Calculated properties

DFT (PBEsol) gives a neutral Sn vacancy (site 5 of 6) in Si7GeSn6 (Imm2) (28-atom cell) a calculated gap between filled and empty levels of 0.000 eV. HISS predicts that an indium dopant on a gallium site (site 2 of 3) in tetragonal intermetallic U2RuGa8 (P4/mmm) (12.5% In) (remark: not the ground state) has a density of states within about 0.4 eV of the Fermi level of 0.270 states/eV per atom, a spin polarisation near the Fermi level of -13.38 %, a net spin moment of the cell of 5.697 μB and a largest spin moment on one atom of 2.440 μB. rMGGAC predicts that orthorhombic intermetallic Hf2ZrPt3Al3 (Amm2) (remark: doubtful: the cells may differ in a second way, such as a distortion that only some of them made, so their differences needn't come from the stated change) has a density of states within about 0.4 eV of the Fermi level of 0.551 states/eV per atom. SevenNet-l3i5 (machine-learned potential) predicts that a neutral gallium antisite on the arsenic site (next to 3 B) in triclinic InGaB2As4 (P1) (32-atom cell, from the pure elements) has a defect formation energy of 0.66 eV. mBEEF gives a (010) film of TaPt2Si3 (about 9 Å thick (on the ordered crystal's own axes), with V for the outermost Ta) a density of states within about 0.2 eV of the Fermi level of 0.427 states/eV per atom. LDA (VWN) gives cubic intermetallic YPdAuIn (F-43m) a density of states within about 0.2 eV of the Fermi level of 0.523 states/eV per atom and a mean Fermi velocity of 6.871 10⁵ m/s. rVV10 gives a sheet of monoclinic zirconium platinum selenide ZrPtSe4 (C2/m) (1 layer) an energy of formation of -0.70 eV/atom. HSE06 hybrid DFT predicts that a hafnium dopant on a strontium site in tetragonal strontium cobalt palladium nitride Sr2CoPdN (P4/mmm) (1 in 12) has a density of states within about 0.4 eV of the Fermi level of 0.331 states/eV per atom.